First-principles data

quartz (silicon(IV) oxide) (P3221, #154), S–Sn defect pair (S(O)–Sn(Si)), charge +1, spin 1/2, about C1 symmetry, nucleus: O with 2 Si at 1.58 to 1.63 Å, 3.01 Å from the atom with the most spin by HSE06 → net p spin on the atom (in its PAW sphere) 0.024 electrons
2H-aluminium nitride, Al-site Zn (Zn(Al)), charge +1, spin 1, about Cs symmetry, nucleus: N with 4 Al at 1.88 to 1.91 Å, 2.98 Å from the atom with the most spin, mean of 3 alike by HSE06 → net p spin on the atom (in its PAW sphere) 0.036 electrons
HfSiO4 (I41/amd), N on O's site next to Si on Hf's site, charge -2, spin 1/2, about C1 symmetry, nucleus: O with 2 Si at 1.65 to 1.79 Å and 1 Hf at 2.22 Å, 1.79 Å from the atom with the most spin by HSE06 → net p spin on the atom (in its PAW sphere) 0.027 electrons
HfZrO4 (Pc), Mg on Hf's site next to Sr on Hf's site, polar orthorhombic phase, Hf and Zr in alternate (001) planes, charge -1, spin 1/2, about C1 symmetry, nucleus: O with 1 Hf at 2.09 Å, 2 Zr at 2.10 to 2.20 Å and 1 Mg at 2.31 Å, 2.85 Å from the atom with the most spin by HSE06 (remark: this charge is never the stable one) → net p spin on the atom (in its PAW sphere) 0.012 electrons
alpha-quartz GeO2 (P3121), Al on Ge's site next to N on O's site, charge 0, spin 1, about C1 symmetry, nucleus: O with 2 Ge at 1.74 Å, 3.05 Å from the atom with the most spin by HSE06 → net p spin on the atom (in its PAW sphere) 0.008 electrons
monoclinic HfO2 (P21/c), Si on Hf's site next to Y on Hf's site, charge 0, spin 1/2, about C1 symmetry, nucleus: O with 1 Si at 1.74 Å, 1 Hf at 2.24 Å and 1 Y at 2.77 Å, 2.13 Å from the atom with the most spin by HSE06 (remark: a lower, rearranged state exists) → net p spin on the atom (in its PAW sphere) 0.396 electrons
tetragonal strontium titanium trioxide, Ti-site Au (Au(Ti)), charge 0, spin 1/2, about C1 symmetry, nucleus: O with 1 Ti at 1.95 Å, 1 Au at 1.99 Å and 3 Sr at 2.63 to 2.81 Å, 1.99 Å from the atom with the most spin by HSE06 (remark: this charge is never the stable one; some of the distortion may be the host's own) → net p spin on the atom (in its PAW sphere) 0.021 electrons
alpha-Al2O3 (R-3c), Ca on Al's site next to Cl on O's site, charge +2, spin 1, about C1 symmetry, nucleus: O with 4 Al at 1.88 to 2.11 Å and 1 O at 2.13 Å, 7.16 Å from the atom with the most spin by HSE06 → net p spin on the atom (in its PAW sphere) 0.405 electrons
BN (F-43m), Mg on B's site next to interstitial H, charge -1, spin 1/2, about C3v symmetry, nucleus: N with 4 B at 1.54 to 1.61 Å, 1.83 Å from the atom with the most spin, mean of 3 alike by HSE06 (remark: this charge is never the stable one) → net p spin on the atom (in its PAW sphere) 0.034 electrons
cubic diindium trioxide, N–Zn defect pair (N(O)–Zn(In)), charge +2, spin 1, on the In site with 6 O at a mean 2.19 Å, about C1 symmetry, nucleus: O with 1 N at 1.26 Å, 1.26 Å from the atom with the most spin by HSE06 → net p spin on the atom (in its PAW sphere) 0.460 electrons
hexagonal lanthanum sesquioxide, Ge–N defect pair (Ge(La)–N(O)), charge +3, spin 1/2, on the O site with 4 La at a mean 2.39 Å, about C1 symmetry, nucleus: O with 1 N at 1.35 Å and 5 La at 2.76 to 3.17 Å, 1.35 Å from the atom with the most spin by HSE06 → net p spin on the atom (in its PAW sphere) 0.239 electrons
monoclinic zirconium(IV) oxide, Si–Ta defect pair (Si(Zr)–Ta(Zr)), charge 0, spin 1/2, about C1 symmetry, nucleus: O with 1 Si at 1.67 Å and 2 Zr at 2.12 to 2.20 Å, 1.67 Å from the atom with the most spin by HSE06 (remark: this charge is never the stable one) → net p spin on the atom (in its PAW sphere) 0.041 electrons
wurtzite ZnO (P63mc), Bi on Zn's site, charge +2, spin 1/2, about C3v symmetry, nucleus: O with 3 Zn at 2.05 to 2.08 Å and 1 Bi at 2.10 Å, with the most spin, mean of 3 alike by HSE06 → net p spin on the atom (in its PAW sphere) 0.172 electrons
monoclinic gallium sesquioxide, Be–Sn defect pair (Be(Ga)–Sn(Ga)), charge +1, spin 1/2, on the Ga site with 4 O at a mean 1.84 Å and the Ga site with 6 O at a mean 2.00 Å, about Cs symmetry, nucleus: O with 1 Be at 1.95 Å and 2 Ga at 2.10 Å, with the most spin by HSE06 → net p spin on the atom (in its PAW sphere) 0.723 electrons
rock-salt magnesium monoxide, Ga–vacancy defect pair (Ga(Mg)–V(Mg)), charge 0, spin 1/2, about Cs symmetry, nucleus: O with 6 Mg at 2.08 to 2.14 Å, 2.93 Å from the atom with the most spin by HSE06 (remark: HSE06, which gave the structure, may spread the hole too far) → net p spin on the atom (in its PAW sphere) 0.028 electrons
beta-trisilicon tetranitride (P63/m, #176), B–Ti defect pair (B(Si)–Ti(Si)), charge 0, spin 1/2, about Cs symmetry, nucleus: N with 3 Si at 1.74 to 1.75 Å, 2.82 Å from the atom with the most spin, mean of 2 alike by HSE06 → net p spin on the atom (in its PAW sphere) 0.060 electrons